Simulation summary

Compound, Space group, Theory, Result
tetragonal FeNi14Si, P4/mmm, r2SCAN meta-GGA, plasma frequency 4.62 eV; rms Fermi velocity 2.76 ×10⁵ m/s; resistivity times mean free path 9.72 ×10⁻¹⁶ Ω m²; lowest plasma frequency 4.55 eV; highest plasma frequency 4.66 eV; resistivity times mean free path along best axis 9.33 ×10⁻¹⁶ Ω m²
trigonal CaFeO6Pu, P-31c, HSE06 hybrid DFT, calculated least direct gap 2.76 eV